Crystal & Symmetry & System & Functional & Remark & Static dielectric constant \\
\hline
ordered Mg0.25Zn0.75O & Pmm2, No. 25 & +0.75% biaxial strain in the (001) plane & PBE & doubtful & 9.2 \\